Simulation summary

kieserite-type H2CoSeO5 by PBE -> shortest distance from H to its first shell of neighbours 1.000 Å, longest distance from H to its first shell of neighbours 1.000 Å